We ran r²SCAN on Sr21Nd6O26 (space group I4/mmm, no. 139) and found that its V/N is 17.2 Å³ per atom.
We ran r2SCAN+rVV10 on Sr2BiCoTi2O9 (space group P-3m1, no. 164) and found that its calculated energy gap is 2.02 eV.
We ran harmonic phonons (r2SCAN+U, with PBEsol+U's Born charges) on CuNi4O5 (space group P-1, no. 2) and found that its minimum Γ-point optical phonon frequency using r2SCAN with a Hubbard U correction (imaginary modes negative) is 148 cm^-1, its highest Γ-point phonon frequency without LO-TO splitting (r2SCAN+U) is 550 cm^-1, its lowest vibrational frequency among modes that double the unit cell (r2SCAN with Hubbard U, negative for an unstable mode) is 81 cm^-1, its frequency of the most unstable phonon mode from r²SCAN+U (negative, or 0 if all modes are stable) is 0 cm^-1, its phonon ω_max (r2SCAN+U) is 577 cm^-1 and its ⟨ωph⟩ (r2SCAN+U) is 316 cm^-1.
When Rh2Te (space group Pnma, no. 62) is calculated with GGA-PBEsol, the mass per unit volume is 11.21 g/cm3, the energy above the lowest-energy combination of other phases is 105 meV atom⁻¹ and the D(EF) is 0.28 per eV per atom.
When K2BaMo2O8 (space group R-3m, no. 166) is calculated with r2SCAN+rVV10, the shear modulus G is 19 GPa and the elastic modulus is 49 GPa.
We ran r2SCAN+rVV10 on In2Te (space group P4/nmm, no. 129) and found that its magnetization M is 0.00 μB per atom.
When Sc3InO2 (space group Pmmn, no. 59) is calculated with r2SCAN, for the best-conducting or the mean polarisation (remark: above a zero of ε1 at 0.87 eV that is too damped to count), the lowest plasmon resonance energy (max-conductivity or avg. polarization) is 9.26 eV.
We ran Meep, on r2SCAN on MoRe4N3 (space group P63/mmc, no. 194) and found that its extinction ratio of the wire grid at 365 nm is 43.9 dB and its wire grid polarizer transmission (365 nm) is 62 %.
When tungsten trioxide (space group P6, no. 168) is calculated with r²SCAN, the mass per unit volume is 6.78 g/cm3, the energy above the lowest-energy combination of other phases is 7 meV atom⁻¹ and the atomisation energy per atom is 6.43 eV per atom. Measurements on WO3 (P21/c) find a density of 7.16 g/cm³ (specific gravity) and a cohesive energy of 2439.8 kJ/mol, or 6.3217 eV per atom (atomisation enthalpy at 298 K).
We ran vdW-DF-cx on ThPa2Te3 (space group Cmcm, no. 63) and found that its calculated energy gap is 0.00 eV.
When niobium oxynitride (211) (space group Pbca, no. 61) is calculated with r2SCAN+rVV10, the surface energy γ is 1.56 J m⁻².
When CaGe3Se4 (space group R3m, no. 160) is calculated with B3LYP, the calculated energy gap is 2.18 eV.
We ran r2SCAN+rVV10 on CdZn3Sb8 (10-3) (space group P21, no. 4) (remark: perhaps lowered by a distortion) and found that its surface energy γ is 0.53 J m⁻².
We ran r2SCAN+U on HgNiMn2O6 (space group R-3, no. 148) (remark: the magnetic order is undecided) and found that its ferromagnetic stabilization energy relative to the lowest competing magnetic order is -36 meV per magnetic atom.
When MgSb2Se2S2 (space group Pnma, no. 62) is calculated with r²SCAN, the heat of formation is -0.65 eV per atom.
We ran r²SCAN on Nb2CN (space group R-3m, no. 166) and found that its calculated energy gap is 0.00 eV.
We ran r²SCAN on strontium metaborate (space group P21/c, no. 14) and found that its heat of formation is -2.92 eV per atom.
We ran Boltzmann equation in PET-MAD, on a structure that the potential relaxed and DFT didn't on Sr4Bi2Te (space group I-42d, no. 122) (temperature: 300) and found that its MLIP-BTE fraction of phonon thermal conductivity arising from intermode tunneling at 300 K is 15.64 %, its 4-phonon scattering normalised by total scattering for heat-transporting modes at 300 K (phonon Boltzmann equation, MLFF) is 8.3 %, its Λ at κ_cum/κL = 0.5 (MLP-based phonon BTE, 300 K) is 14.8 nm, its a-axis lattice thermal conductivity at 300 K (BTE, machine-learned potential) is 1.04 W m-1 K-1, its bb component of the lattice thermal conductivity tensor at 300 K (BTE with MLIP force constants) is 1.04 W m-1 K-1 and its c-axis κ_lat at 300 K from Boltzmann transport with a machine-learned force field is 1.08 W m-1 K-1.
We ran r²SCAN on LiTi6N8 (space group Fm-3m) and found that its incompressibility is 272 GPa.
We ran r²SCAN on rhombohedral potassium niobate (space group R3m, no. 160) and found that its shear modulus G is 41 GPa and its elastic modulus is 111 GPa.
When ScMoC2 (space group P63/mmc, no. 194) (spin-orbit: if heavy) is calculated with anisotropic Eliashberg theory in r2SCAN, the anisotropic Eliashberg Tc (r2SCAN, with any spin-orbit correction) is 48.9 K.
When Cd2AuGaTe4 (space group I-42m, no. 121) (temperature: 300) is calculated with Boltzmann equation in PET-MAD, on a structure that the potential relaxed and DFT didn't, the MLIP-BTE average phonon linewidth normalized by frequency at 300 K is 22.04 %.
We ran HSE on silver phosphate (space group P-43n, no. 218) and found that its calculated minimum direct band gap is 1.91 eV and its calculated energy gap including spin-orbit interaction is 1.76 eV.
We ran r²SCAN on Cs4CuCdSnAs (space group Pmma, no. 51) and found that its V/N is 41.2 Å³ per atom.